First-principles data

compound	system	functional	remark	C Bader charge (ground state) [e]	Bader charge on C in the core-hole state, including the charge of the hole [e]	ΔN_Bader of the adsorbate (core-hole state minus ground state, overestimates charge transfer)
fluorinated (001) surface of monoclinic HfO₂ with a bridging F coverage of 7.6 nm⁻²	C atom (in C3H9Si; bonded to 3 H and Si; C-Si 1.86 Å; one of 2 alike) of reacted SiMe3Cl (split into C3H9Si (on O) and Cl (on Hf)), adsorbed at an areal density of 0.95/nm²	r2SCAN on r2SCAN+rVV10 geometries	one of several forms of this termination; the surface is metastable, as it has a lower form; other products may be lower	-0.80	-1.42	0.12